Calculated properties

rVV10 gives CH4N2Se (Pmc21) (+5.4% shear strain between [100] and [001]) (remark: doubtful) a reciprocal of the direction-averaged inverse hole effective mass of 1.046 m₀. LDA gives GeS2 (I-42d) (+1% biaxial strain in the (100) plane) (remark: doubtful) a reciprocal of the direction-averaged inverse hole effective mass of 0.515 m₀. r2SCAN predicts that Pb2CdS2Se (Imm2) (+0.75% shear strain between [001] and [100]) has a reciprocal of the direction-averaged inverse hole effective mass of 0.261 m₀, an energy relative to the unstrained structure of 0.136 meV per atom and a shear stress σs of 0.229 GPa. PBEsol gives Li₂Ta₂SeS₃ (P3m1) a reciprocal of the direction-averaged inverse hole effective mass of 0.627 m₀, a polycrystalline shear modulus in the Voigt-Reuss-Hill approximation of 61.83 GPa, a VRH-averaged elastic modulus E of 150.1 GPa, an elastic tensor component C11 of 204.9 GPa and an elastic tensor component C12 of 49.82 GPa. PBEsol predicts that Zn₂PAs₃ (Cmc2₁) has a reciprocal of the direction-averaged inverse hole effective mass of 0.119 m₀. PBEsol predicts that SrBi₂TiO₆ (R3) has a reciprocal of the direction-averaged inverse hole effective mass of 2.472 m₀. HLE17 predicts that Cu2ZnGeS2Te2 (C2) has a reciprocal of the direction-averaged inverse hole effective mass of 0.398 m₀. rVV10 predicts that C18H8N4O2 (C2/m) (at 2 GPa) has a reciprocal of the direction-averaged inverse hole effective mass of 1.697 m₀. r2SCAN gives K2AgCoCl6 (P-3m1) (remark: doubtful) a reciprocal of the direction-averaged inverse hole effective mass of 3.038 m₀. PBEsol+D3(BJ) predicts that Ge₂H₆O₂Te (Cmcm) (remark: doubtful) has a reciprocal of the direction-averaged inverse hole effective mass of 2.621 m₀. SOGGA11 predicts that M-type lutetium orthotantalate (C2/c) (+1% (001) biaxial strain, out-of-plane dimension fixed) has a reciprocal of the direction-averaged inverse hole effective mass of 2.027 m₀. vdW-DF-C09 predicts that PbAg₂GeO₄ (I222) (external pressure of 4 GPa) has a reciprocal of the direction-averaged inverse hole effective mass of 0.831 m₀.